First-principles data

Crystal  Space group  Case  Functional  Result  measured
monoclinic SiO₂  P2₁/c  -  optB86b-vdW  mean electron effective mass 0.58 electron masses  SiO2 (amorphous): electron mass = 0.5 m_e (film, tunnelling effective mass, thermally grown thin oxide, Fowler-Nordheim tunnelling)
Au2CdGeTe4  Pmm2  -  HSE06  density of states within about 0.4 eV of the Fermi level 0.178 states/eV per atom  -
MgCo6GaC2  Fm-3m  -3% uniaxial strain along [111]  PBEsol  volume 10 Å³ per atom  -
rhombohedral FeHf₂N  R3̄m  -  TPSS  net magnetic moment 0.3 μB per atom  -